{"formula": "Ba-Au-In-Sn compound BaAuIn2Sn", "sg": "Imm2, no. 44", "xc": "r²SCAN", "ħω_p (intraband, unscreened) [eV]": 4.53, "unscreened plasma energy (minimum over polarisation directions) [eV]": 3.46, "lowest plasmon frequency [eV]": 10.79, "plasmonic quality factor −ε_1/ε_2 at 633 nm": 0.17, "solar energy absorption of an opaque layer [%]": 38, "VLT (10 nm film) [%]": 26}
{"formula": "Y-Rh-Ag compound YRhAg2", "sg": "I4/mmm, no. 139", "xc": "r²SCAN", "DOS(E_F) [per eV per atom]": 0.30}
{"formula": "Ni-Pd-Cu compound NiPd3Cu12", "sg": "P4/mmm, no. 123", "xc": "r²SCAN", "n(Ni 3d) per atom summed over filled states": 9.0, "centre of gravity of the occupied Ni 3d states with respect to the Fermi energy [eV]": -1.21, "n(Pd 4d) per atom summed over filled states": 9.5, "centre of gravity of the occupied Pd 4d states with respect to the Fermi energy [eV]": -3.01, "n(Cu 3d) per atom summed over filled states": 9.8, "centre of gravity of the occupied Cu 3d states with respect to the Fermi energy [eV]": -2.60}
{"formula": "C15H10N2O", "sg": "P-1", "xc": "HSE06", "calculated direct band gap [eV]": 3.92, "bandgap calculated with spin–orbit coupling (SOC) [eV]": 3.88}
{"formula": "Sr-Au-In compound Sr4Au9In13", "sg": "P-6m2, no. 187", "xc": "r²SCAN", "stiffness matrix element C11 [GPa]": 95.0, "stiffness matrix element C12 [GPa]": 58.1, "stiffness matrix element C13 [GPa]": 54.4, "stiffness matrix element C33 [GPa]": 85.4, "stiffness matrix element C44 [GPa]": 25.0}
{"formula": "Nd3MoO7", "sg": "P212121", "xc": "r2SCAN+U", "shear elastic modulus [GPa]": 62.9, "elastic modulus (E) [GPa]": 161, "transverse contraction ratio": 0.28, "D_calc [g/cc]": 6.75, "bulk modulus B [GPa]": 113, "universal elastic anisotropy (A_U)": 0.57}
{"formula": "La-Ru-Cu compound La8RuCu2", "sg": "C2/m, no. 12", "xc": "r²SCAN", "hyperbolic spectral bandwidth Δ(ħω) [eV]": 0.00, "mean imaginary part of the interband dielectric function from 800 to 2500 nm": 54}
{"formula": "BaRh2O4", "sg": "Pmmn", "xc": "r²SCAN", "shear elastic modulus [GPa]": 45.7, "elastic modulus (E) [GPa]": 123, "transverse contraction ratio": 0.34, "D_calc [g/cc]": 6.73, "bulk modulus B [GPa]": 131, "universal elastic anisotropy (A_U)": 1.7}
{"formula": "Ca3CrN4 (calcium chromium nitride)", "sg": "Pbca, no. 61", "xc": "r2SCAN shifted to the HSE06 gap", "calculated blueshift of the absorption onset from the bandgap [eV]": 0.14, "direct absorption onset at α = 10 μm⁻¹ [eV]": 2.90, "α at 589 nm (direct transitions only) [per μm]": 0.00, "ideal solar cell efficiency for a 0.5 μm thick absorber with direct absorption only [%]": 7.8}
{"formula": "C7H7NO6Zn", "sg": "C2/c", "xc": "r2SCAN+rVV10", "average Bader volume per N atom [Å³]": 12.8, "average Bader volume per H atom [Å³]": 3.1, "average Bader volume per Zn atom [Å³]": 9.3, "average Bader volume per C atom [Å³]": 8.1, "average Bader volume per O atom [Å³]": 16.1}
{"formula": "CsGdZnSe3 (cesium gadolinium zinc selenide)", "sg": "Cmcm, no. 63", "xc": "r2SCAN+rVV10", "bulk modulus [GPa]": 28}
{"formula": "Co-Ni-Pd compound Co2Ni9Pd", "sg": "P4/mmm, no. 123", "xc": "r2SCAN+SOC", "MAE per unit volume [MJ/m³]": -1.05, "anisotropy energy E_ani [meV per magnetic atom]": -0.078, "spin-only saturation magnetization μ₀M_s [T]": 0.95}
{"formula": "Zr-Zn compound Zr2Zn", "sg": "I4/mcm, no. 140", "xc": "r²SCAN", "interband contribution to ε_2 at 3 eV": 13, "interband contribution to ε_2 at 5 eV": 7.1}
{"formula": "Sc-Ni-Au-Zn compound ScNiAuZn", "sg": "F-43m, no. 216", "xc": "r²SCAN", "L*": 78, "a* value": 0.00, "colour coordinate b*": 10, "chroma C*": 10}
{"formula": "Ti-Rh-Zn compound TiRhZn4", "sg": "F-43m, no. 216", "xc": "r²SCAN", "minimum Zn–Zn interatomic distance [angstrom]": 2.44, "closest Rh–Zn contact distance [angstrom]": 2.87, "closest Ti–Zn contact distance [angstrom]": 2.87}
{"formula": "SrCa2CdBr8 (strontium calcium cadmium bromide)", "sg": "P2/m, no. 10", "xc": "r2SCAN+SOC", "spin splitting of the valence band [meV]": 0.00, "valence-band linear Rashba/Dresselhaus spin-splitting coefficient [eV Å]": 0.00, "spin-orbit-induced spin splitting in the conduction band [meV]": 0.00, "spin-splitting parameter α of the conduction band [eV Å]": 0.00}
{"formula": "Mg-Rh-Zn compound Mg3RhZn", "sg": "Pmmn, no. 59", "xc": "r²SCAN", "interband contribution to ε_2 at 3 eV": 11, "interband contribution to ε_2 at 5 eV": 3.7}
{"formula": "Cs3BeCl5 (cesium beryllium chloride)", "sg": "I4/mcm, no. 140", "xc": "r2SCAN+rVV10", "mean Bader charge on cesium atoms [e]": 0.87, "mean Bader charge on beryllium atoms [e]": 1.72, "mean Bader charge on chlorine atoms [e]": -0.86}
{"formula": "Rh2As (rhodium arsenide)", "sg": "Pnma, no. 62", "xc": "r²SCAN", "ratio of absorption cross-section to particle volume for a small sphere suspended in water at wavelengths of 400 to 700 nm [μm²/μm³]": 12, "ratio of absorption cross-section to particle volume for a small sphere suspended in water at wavelengths of 700 to 1350 nm [μm²/μm³]": 4.7}
{"formula": "AgCu2F5", "sg": "Cmcm", "xc": "r²SCAN", "bulk modulus [GPa]": 60}
{"formula": "RbLuZnSe3 (rubidium lutetium zinc selenide)", "sg": "Cmcm, no. 63", "xc": "r2SCAN+rVV10", "rubidium electric field gradient (V_zz) [×10²¹ V/m²]": 1.84, "(V_xx − V_yy)/V_zz at the Rb site": 0.32, "magnitude of e²qQ/h at the Rb site [MHz]": 5.94, "highest-frequency Rb NQR line [MHz]": 3.02, "lutetium electric field gradient (V_zz) [×10²¹ V/m²]": 8.93, "(V_xx − V_yy)/V_zz at the Lu site": 0.12}
{"formula": "MnNi9Al2", "sg": "P4/mmm", "xc": "r²SCAN", "manganese electric field gradient (V_zz) [×10²¹ V/m²]": 0.10, "(V_xx − V_yy)/V_zz at the Mn site": 0.00, "magnitude of e²qQ/h at the Mn site [MHz]": 0.766, "highest-frequency Mn NQR line [MHz]": 0.230, "aluminum electric field gradient (V_zz) [×10²¹ V/m²]": -0.05, "(V_xx − V_yy)/V_zz at the Al site": 0.00}
{"formula": "Ho5Au2Bi", "sg": "I4/mcm", "xc": "r²SCAN", "closest Ho–Au contact distance [angstrom]": 2.98, "closest Ho–Bi contact distance [angstrom]": 3.25}
{"formula": "Cr3GeC", "sg": "Cmcm, no. 63", "xc": "r²SCAN", "largest sphere-integrated spin magnetic moment [μ_B]": 1.99}
{"formula": "Hf2CuAs3 (hafnium copper arsenide)", "sg": "P-4m2, no. 115", "xc": "r²SCAN", "Re(ε) at 633 nm": 1.5, "imaginary permittivity ε″ at 633 nm": 18}
{"formula": "Hf-W-In compound Hf4WIn3", "sg": "P4/mmm, no. 123", "xc": "r²SCAN", "n(Hf 5d) per atom summed over filled states": 3.1, "centre of gravity of the occupied Hf 5d states with respect to the Fermi energy [eV]": -2.12, "n(W 5d) per atom summed over filled states": 5.1, "centre of gravity of the occupied W 5d states with respect to the Fermi energy [eV]": -2.02, "n(In 5s) per atom summed over filled states": 1.1, "centre of gravity of the occupied In 5s states with respect to the Fermi energy [eV]": -6.44}
{"formula": "Rb2OsI2Br4", "sg": "Fmmm", "xc": "r2SCAN+rVV10", "heat of formation [eV per atom]": -0.96}
{"formula": "Mg-Pd-Sn compound Mg2Pd8Sn", "sg": "C2/m, no. 12", "xc": "r²SCAN", "Pd 4d projected DOS at the Fermi level (states/eV per Pd atom)": 0.27, "Sn 5s projected DOS at the Fermi level (states/eV per Sn atom)": 0.099, "Sn 5p projected DOS at the Fermi level (states/eV per Sn atom)": 0.41}
{"formula": "Cs4Pb3Cl10", "sg": "I4/mmm", "xc": "r2SCAN+rVV10", "electron effective mass in the ab plane [m_e]": 0.27, "effective mass of electrons along the crystallographic c axis [m_e]": 10}
{"formula": "CaPuCl6 (calcium plutonium chloride)", "sg": "R-3, no. 148", "xc": "r2SCAN+U", "energy above hull (E_hull) [meV per atom]": 7, "D_calc [g/cc]": 3.53}
{"formula": "Dy-Co-Sn compound DyCoSn2", "sg": "P-1, no. 2", "xc": "r²SCAN", "heat of formation [eV per atom]": -0.39}
{"formula": "Ca3Ce2PuN6 (calcium cerium plutonium nitride)", "sg": "C2/m, no. 12", "xc": "HSE06", "calculated VBM–CBM gap [eV]": 1.74}